Simulation summary

HfNbNi6 (P-6m2), on the lattice of HfZrNi6 by GGA-PBEsol → density of electronic states g(E) within roughly 0.2 eV on either side of the Fermi level 0.585 states/eV per atom
cubic perovskite BaIrO₃ by GGA-PBEsol → density of electronic states g(E) within roughly 0.2 eV on either side of the Fermi level 0.822 states/eV per atom, Voigt–Reuss–Hill shear modulus 68.73 GPa, Young's modulus (Voigt–Reuss–Hill average) 183.4 GPa, c11 261.7 GPa, c12 145.3 GPa, c44 76.83 GPa
NaCl-type AgF, +0.5% biaxial strain parallel to (110) by DFT-LDA (remark: doubtful) → density of electronic states g(E) within roughly 0.2 eV on either side of the Fermi level 0.268 states/eV per atom
rock-salt TiN (Fm-3m) by GGA-PBEsol → density of electronic states g(E) within roughly 0.2 eV on either side of the Fermi level 0.419 states/eV per atom, mean Fermi speed 7.113 10⁵ m/s
hcp Pb by PBE+rVV10L → density of electronic states g(E) within roughly 0.2 eV on either side of the Fermi level 0.544 states/eV per atom, mean Fermi speed 11.62 10⁵ m/s
TiMoAl₂ (#123) by GGA-PBE → density of electronic states g(E) within roughly 0.2 eV on either side of the Fermi level 0.786 states/eV per atom, orientationally averaged unscreened plasma frequency 4.216 eV, in-plane Drude plasma frequency 3.690 eV, Drude plasma energy ħω_p along the c axis 5.107 eV, product of resistivity and electron mean free path, averaged over directions 12.71 10⁻¹⁶ Ω m², product of resistivity and electron mean free path in the ab plane 14.56 10⁻¹⁶ Ω m²
MgIn₃ (#221) by GGA-PBE → density of electronic states g(E) within roughly 0.2 eV on either side of the Fermi level 0.414 states/eV per atom, mean Fermi speed 12.30 10⁵ m/s, orientationally averaged unscreened plasma frequency 8.451 eV, product of resistivity and electron mean free path, averaged over directions 9.765 10⁻¹⁶ Ω m²
Ba2TiNbO6 (P4/mmm), on the lattice of Sr2TiNbO6 by GGA-PBE (remark: doubtful: the k-mesh, or the interpolation on it, may be too coarse) → density of electronic states g(E) within roughly 0.2 eV on either side of the Fermi level 0.184 states/eV per atom
AgInCuSn (#6), -1% uniaxial deformation along [001] by DFT-LDA → density of electronic states g(E) within roughly 0.2 eV on either side of the Fermi level 0.346 states/eV per atom
NbS₂, isolated sheet, in-plane εxx = εyy = +1.5% by GFN1-xTB (tight binding) → density of electronic states g(E) within roughly 0.2 eV on either side of the Fermi level 1.520 states/eV per atom, strain energy per atom 3.978 meV per atom, avg. in-plane σ2D (tension > 0) 1.202 N/m
body-centered cubic Mo, at 3 gigapascals by GGA-PBEsol → density of electronic states g(E) within roughly 0.2 eV on either side of the Fermi level 0.614 states/eV per atom, mean Fermi speed 8.092 10⁵ m/s
VH (#225), at the lattice parameters of NiH by GGA-PBE → density of electronic states g(E) within roughly 0.2 eV on either side of the Fermi level 0.678 states/eV per atom, mean Fermi speed 3.680 10⁵ m/s
Pt₆GaAl (#123), at 1.5 gigapascals by GGA-PBE → density of electronic states g(E) within roughly 0.2 eV on either side of the Fermi level 0.662 states/eV per atom
TiTaN₂ (#156), +2.4% biaxial strain parallel to (0001) by GGA-PBEsol → density of electronic states g(E) within roughly 0.2 eV on either side of the Fermi level 0.642 states/eV per atom, mean Fermi speed 3.024 10⁵ m/s, strain energy per atom 10.16 meV per atom, average in-plane stress (tensile positive) 5.856 GPa
CoPd2NiGe4 (Pm), -1% biaxial strain in the (001) plane by GGA-PBEsol → density of electronic states g(E) within roughly 0.2 eV on either side of the Fermi level 0.320 states/eV per atom, strain energy per atom 2.124 meV per atom, average in-plane stress (tensile positive) -2.263 GPa
phi-AgIn₂ (#140), +0.8% biaxial strain parallel to (001) by DFT-LDA (remark: doubtful: the k-mesh, or the interpolation on it, may be too coarse) → density of electronic states g(E) within roughly 0.2 eV on either side of the Fermi level 0.389 states/eV per atom, strain energy per atom 1.089 meV per atom, average in-plane stress (tensile positive) 0.665 GPa
Fe₇W (#229) by WC → density of electronic states g(E) within roughly 0.2 eV on either side of the Fermi level 0.602 states/eV per atom, spin polarisation near the Fermi level 8.86 %, maximum spin magnetic moment on a single atom 2.412 μB
InGa2TiSb4 (Pmm2) by GGA-PBEsol (remark: doubtful) → density of electronic states g(E) within roughly 0.2 eV on either side of the Fermi level 0.551 states/eV per atom
CrVS₄ (#187), +0.75% biaxial strain parallel to (0001) by LDA (VWN) → density of electronic states g(E) within roughly 0.2 eV on either side of the Fermi level 0.510 states/eV per atom, maximum spin magnetic moment on a single atom 0.000 μB
Hf₄WC₅ (#166), -1% biaxial strain parallel to (0001) by GGA-PBE → density of electronic states g(E) within roughly 0.2 eV on either side of the Fermi level 0.182 states/eV per atom
Hf₂Au₃Ga₃ (#38) by RPBE → density of electronic states g(E) within roughly 0.2 eV on either side of the Fermi level 0.532 states/eV per atom
HfCoSi4 (Amm2) by GGA-PBEsol → density of electronic states g(E) within roughly 0.2 eV on either side of the Fermi level 0.525 states/eV per atom
AgAl (#187), -0.8% biaxial strain parallel to (0001) by revPBE+D3(BJ)+SOC → density of electronic states g(E) within roughly 0.2 eV on either side of the Fermi level 0.221 states/eV per atom, mean Fermi speed 9.976 10⁵ m/s
TaAl₂ (#180), at 16 gigapascals by GGA-PBEsol → density of electronic states g(E) within roughly 0.2 eV on either side of the Fermi level 0.667 states/eV per atom